According to r2SCAN, a Ga atom (bonded to 4 O; 2.34 Å from the defect) at interstitial H (charge -1; as H on metal; nearest metals Zn at 1.6 Å, Zn at 1.7 Å, Ga at 2.3 Å, Zn at 2.9 Å and Zn at 3.0 Å) in amorphous In-Ga-Zn oxide (In:Ga:Zn = 1:3:6) (remark: not checked against measurements; a learned potential made the glass; usually not the lowest form at this charge; without the cell's charged background, about 0.2 eV higher per unit of positive charge; with the core hole its sign may differ) has a Ga 1s binding energy shift in the initial-state approximation, relative to the Ga mean in the pristine film of -0.10 eV and an initial-state Ga 1s core-level shift (CLS) from the same atom's binding energy in the pristine structure of 0.27 eV.

According to r2SCAN, a Ga atom (bonded to 5 O; to 4 O without the defect; 3.00 Å from the defect) at interstitial H (charge -1; as a hydroxyl; nearest metals Ga at 2.3 Å, Zn at 2.6 Å, In at 2.8 Å, In at 2.8 Å and Zn at 2.9 Å) in amorphous InGaZnO4 of low density (5.53 g/cm³) (remark: not checked against measurements; a learned potential made the glass; it may ionize in a larger cell; metals trap two of the electrons, and in HSE06 such forms are almost never as stable as charge +1; includes a lasting rearrangement of the glass; without the cell's charged background, about 0.2 eV higher per unit of positive charge; with the core hole its sign may differ) has a Ga 1s binding energy shift in the initial-state approximation, relative to the Ga mean in the pristine film of -0.56 eV and an initial-state Ga 1s core-level shift (CLS) from the same atom's binding energy in the pristine structure of -0.11 eV.

According to r2SCAN, a Ga atom (bonded to 5 O; 2.46 Å from the defect) at interstitial H (charge -1; as a hydroxyl; nearest metals Ga at 2.4 Å, Ga at 2.5 Å, Ga at 2.5 Å, Ga at 2.6 Å and Ga at 2.7 Å) in amorphous Ga2O3 (remark: not checked against measurements; a learned potential made the glass; metals trap two of the electrons, and in HSE06 such forms are almost never as stable as charge +1; includes a lasting rearrangement of the glass; without the cell's charged background, about 0.2 eV higher per unit of positive charge; with the core hole its sign may differ) has a Ga 1s binding energy shift in the initial-state approximation, relative to the Ga mean in the pristine film of -0.52 eV and an initial-state Ga 1s core-level shift (CLS) from the same atom's binding energy in the pristine structure of -0.43 eV.

According to r2SCAN, a Ga atom (bonded to 5 O; 2.55 Å from the defect) at an O vacancy (charge +2; the missing O was bonded to 1 Ga and 2 Zn; nearest metals Zn at 2.4 Å, Ga at 2.5 Å, Zn at 2.7 Å, Zn at 3.0 Å and Zn at 3.4 Å) in amorphous 5:1:3 indium-gallium-zinc oxide (remark: not checked against measurements; a learned potential made the glass; includes a lasting rearrangement of the glass; without the cell's charged background, about 0.2 eV higher per unit of positive charge; with the core hole its sign may differ) has a Ga 1s binding energy shift in the initial-state approximation, relative to the Ga mean in the pristine film of 0.42 eV and an initial-state Ga 1s core-level shift (CLS) from the same atom's binding energy in the pristine structure of 0.19 eV.

At the r2SCAN level, a Ga atom (bonded to 4 O; 3.66 Å from the defect) at interstitial H (charge +1; as a hydroxyl; nearest metals Ga at 2.3 Å, Zn at 2.4 Å, Ga at 2.5 Å, Zn at 2.7 Å and Ga at 2.9 Å) in amorphous 1:2:1 indium-gallium-zinc oxide (remark: not checked against measurements; a learned potential made the glass; without the cell's charged background, about 0.2 eV higher per unit of positive charge; with the core hole its sign may differ) shows a Ga 1s binding energy shift in the initial-state approximation, relative to the Ga mean in the pristine film of 0.24 eV and an initial-state Ga 1s core-level shift (CLS) from the same atom's binding energy in the pristine structure of 0.03 eV.

At the r2SCAN level, a Ga atom (bonded to 4 O; 3.79 Å from the defect) at an O vacancy holding one H (charge +1; as H on metal; the missing O was bonded to 2 Ga and 2 Zn; nearest metals Ga at 1.8 Å, Zn at 2.0 Å, Ga at 2.5 Å, Zn at 2.7 Å and Zn at 2.9 Å) in Ga-Zn-O in the amorphous phase (Ga:Zn at. ratio 1:1) (remark: not checked against measurements; a learned potential made the glass; without the cell's charged background, about 0.2 eV higher per unit of positive charge; with the core hole its sign may differ) shows a Ga 1s binding energy shift in the initial-state approximation, relative to the Ga mean in the pristine film of -0.35 eV and an initial-state Ga 1s core-level shift (CLS) from the same atom's binding energy in the pristine structure of -0.03 eV.

At the r2SCAN level, a Ga atom (bonded to 4 O; to 5 O without the defect; 2.22 Å from the defect) at an O vacancy (charge 0; the missing O was bonded to 2 In and 1 Ga; nearest metals In at 1.7 Å, In at 1.8 Å, Ga at 2.2 Å, In at 3.6 Å and Zn at 3.8 Å) in amorphous 10:1:1 indium-gallium-zinc oxide (remark: not checked against measurements; a learned potential made the glass; it may ionize in a larger cell; with the core hole its sign may differ) shows a Ga 1s binding energy shift in the initial-state approximation, relative to the Ga mean in the pristine film of 0.09 eV and an initial-state Ga 1s core-level shift (CLS) from the same atom's binding energy in the pristine structure of 0.22 eV.

According to r2SCAN, a Ga atom (bonded to 4 O; to 5 O without the defect; 2.53 Å from the defect) at an O vacancy (charge 0; the missing O was bonded to 2 In and 2 Ga; nearest metals In at 2.0 Å, In at 2.0 Å, Ga at 2.1 Å, Ga at 2.5 Å and Ga at 3.1 Å) in In-Ga-O in the amorphous phase (In:Ga at. ratio 1:5) (remark: not checked against measurements; a learned potential made the glass; with the core hole its sign may differ) has a Ga 1s binding energy shift in the initial-state approximation, relative to the Ga mean in the pristine film of 0.17 eV and an initial-state Ga 1s core-level shift (CLS) from the same atom's binding energy in the pristine structure of 0.20 eV.

According to r2SCAN, a Ga atom (bonded to 5 O; 3.18 Å from the defect) at an O vacancy (charge +2; the missing O was bonded to 1 In and 2 Ga; nearest metals In at 2.1 Å, Ga at 2.2 Å, Ga at 2.3 Å, Ga at 2.7 Å and Ga at 3.2 Å) in amorphous In-Ga oxide (In:Ga = 1:1) (remark: not checked against measurements; a learned potential made the glass; includes a lasting rearrangement of the glass; without the cell's charged background, about 0.2 eV higher per unit of positive charge; with the core hole its sign may differ) has a Ga 1s binding energy shift in the initial-state approximation, relative to the Ga mean in the pristine film of -0.38 eV and an initial-state Ga 1s core-level shift (CLS) from the same atom's binding energy in the pristine structure of -0.17 eV.

At the r2SCAN level, a Ga atom (bonded to 4 O; 3.67 Å from the defect) at an O vacancy holding one H (charge -1; as H on metal; the missing O was bonded to 3 Ga; nearest metals Ga at 1.4 Å, In at 2.1 Å, Zn at 2.4 Å, Ga at 3.3 Å and Ga at 3.4 Å) in amorphous 1:3:2 indium-gallium-zinc oxide (remark: not checked against measurements; a learned potential made the glass; metals trap two of the electrons, and in HSE06 such forms are almost never as stable as charge +1; without the cell's charged background, about 0.2 eV higher per unit of positive charge; with the core hole its sign may differ) shows a Ga 1s binding energy shift in the initial-state approximation, relative to the Ga mean in the pristine film of 0.18 eV and an initial-state Ga 1s core-level shift (CLS) from the same atom's binding energy in the pristine structure of 0.12 eV.

According to r2SCAN, a Ga atom (bonded to 5 O; 3.75 Å from the defect) at an O vacancy (charge +2; the missing O was bonded to 1 In and 2 Ga; nearest metals Ga at 1.7 Å, Ga at 1.9 Å, In at 2.2 Å, In at 3.2 Å and Ga at 3.5 Å) in amorphous In-Ga oxide (In:Ga = 1:2) (remark: not checked against measurements; a learned potential made the glass; without the cell's charged background, about 0.2 eV higher per unit of positive charge; with the core hole its sign may differ) has a Ga 1s binding energy shift in the initial-state approximation, relative to the Ga mean in the pristine film of 0.07 eV and an initial-state Ga 1s core-level shift (CLS) from the same atom's binding energy in the pristine structure of 0.07 eV.

According to r2SCAN, a Ga atom (with a share of the trapped electrons; neighbours O at 1.87, 1.90 and 1.92 Å; nearest metal Ga at 2.47 Å; 3.35 Å from the defect) at interstitial H (charge -1; as a hydroxyl; nearest metals Ga at 2.4 Å, Ga at 2.4 Å, Zn at 2.9 Å, Ga at 2.9 Å and Ga at 3.3 Å) in Ga-Zn-O in the amorphous phase (Ga:Zn at. ratio 5:1) (remark: not checked against measurements; a learned potential made the glass; metals trap two of the electrons, and in HSE06 such forms are almost never as stable as charge +1; without the cell's charged background, about 0.2 eV higher per unit of positive charge; with the core hole its sign may differ) has a Ga 1s binding energy shift in the initial-state approximation, relative to the Ga mean in the pristine film of -0.05 eV and an initial-state Ga 1s core-level shift (CLS) from the same atom's binding energy in the pristine structure of -0.20 eV.